Calculated properties

Crystal & Space group & Case & Theory & Remark & Result \\
\hline
trigonal PbZnSeTe & P3m1, no. 156 & - & DFT-PBE & - & reciprocal of the direction-averaged inverse hole effective mass 0.401 m0 \\
SrYGaO4 & I4mm & at 12 GPa & DFT-PBE & doubtful & reciprocal of the direction-averaged inverse hole effective mass 1.401 m0 \\
Al2InGaO6 & R3 & at 2 GPa & BLYP+D3 & doubtful & reciprocal of the direction-averaged inverse hole effective mass 2.177 m0 \\
trigonal AlIn$_2$P$_2$As & P3m1, no. 156 & (0001) in-plane biaxial strain of -3% & DFT (LDA) & - & reciprocal of the direction-averaged inverse hole effective mass 0.161 m0 \\
trigonal MoWS$_3$Se & P3m1, no. 156 & ε$_{biax}$ = +2.4% in the (0001) plane, all other strains zero & r2SCAN+D3(BJ) & - & reciprocal of the direction-averaged inverse hole effective mass 0.665 m0; E$_{strained}$ − E$_{unstrained}$ 17.77 meV per atom; mean in-plane normal stress in the tension-positive convention 6.291 GPa \\
monoclinic ordered SnS$_{0.5}$Se$_{1.5}$ & C2, no. 5 & - & DFT-PBE & doubtful: it relaxed to a cell whose proportions differ from the given one's by over 8% & reciprocal of the direction-averaged inverse hole effective mass 0.626 m0 \\
Sc4GaN5 & Immm & - & r2SCAN+rVV10 & - & reciprocal of the direction-averaged inverse hole effective mass 0.424 m0 \\
tetragonal Ti$_2$PbSrO$_6$ & P4mm, no. 99 & - & DFT-PBEsol & - & reciprocal of the direction-averaged inverse hole effective mass 0.493 m0 \\
tetragonal SnTi$_2$Sr$_3$O$_9$ & P4/mmm, no. 123 & under uniaxial strain of -1.6% in the [001] direction & DFT-PBE & doubtful & reciprocal of the direction-averaged inverse hole effective mass 1.157 m0 \\
monoclinic PdPtSe$_2$S$_2$ & P2$_1$/c, no. 14 & (001) in-plane biaxial strain of +0.8% & DFT-PBEsol & - & reciprocal of the direction-averaged inverse hole effective mass 0.678 m0; E$_{strained}$ − E$_{unstrained}$ 0.897 meV per atom; mean in-plane normal stress in the tension-positive convention 0.931 GPa \\
cubic NbVAg$_2$O$_6$ & Fm$\bar{3}$m, no. 225 & - & GLLB-SC & - & reciprocal of the direction-averaged inverse hole effective mass 1.824 m0 \\
PbSnO3 & R32 & - & DFT-PBE & - & reciprocal of the direction-averaged inverse hole effective mass 1.033 m0 \\
KScSTe & R3m & - & DFT (LDA) & - & reciprocal of the direction-averaged inverse hole effective mass 0.292 m0 \\
orthorhombic Hf$_2$InLiO$_6$ & Pmm2, no. 25 & external pressure of 12 GPa & DFT-PBEsol & doubtful & reciprocal of the direction-averaged inverse hole effective mass 1.760 m0 \\
NaSbBr$_4$ & - & 2D sheet & PW91 & doubtful & reciprocal of the direction-averaged inverse hole effective mass 2.064 m0 \\
cubic perovskite CaHfO3 & Pm-3m & - & DFT-PBEsol & doubtful & reciprocal of the direction-averaged inverse hole effective mass 1.232 m0 \\
monoclinic Ta$_2$LuYO$_8$ & P2, no. 3 & (010) in-plane biaxial strain of -2.4% & SCAN & - & reciprocal of the direction-averaged inverse hole effective mass 2.093 m0 \\
monoclinic ZrGeSi$_2$O$_8$ & Pm, no. 6 & - & DFT-PBE & - & reciprocal of the direction-averaged inverse hole effective mass 1.721 m0 \\
ordered SnS$_{1.5}$Se$_{0.5}$ & - & 2D sheet & DFT-r2SCAN & - & reciprocal of the direction-averaged inverse hole effective mass 0.359 m0 \\
InF & - & 2D sheet & DFT-r2SCAN & doubtful & reciprocal of the direction-averaged inverse hole effective mass 0.658 m0 \\
monoclinic AlCuCl$_2$Br$_2$ & Cm, no. 8 & - & DFT (LDA) & doubtful & reciprocal of the direction-averaged inverse hole effective mass 2.242 m0 \\
RbI & Fm-3m & on the lattice of KI & DFT-r2SCAN & - & reciprocal of the direction-averaged inverse hole effective mass 0.993 m0 \\
trigonal Zn$_5$CdSeTe$_5$ & P3m1, no. 156 & ε$_{biax}$ = +2.4% in the (11$\bar{2}$0) plane, all other strains zero & DFT-PBEsol & doubtful: the gap is so narrow that the bands may be inverted & reciprocal of the direction-averaged inverse hole effective mass 0.194 m0 \\
InAlN2 & P-6m2 & - & DFT-PBEsol & - & reciprocal of the direction-averaged inverse hole effective mass 0.590 m0 \\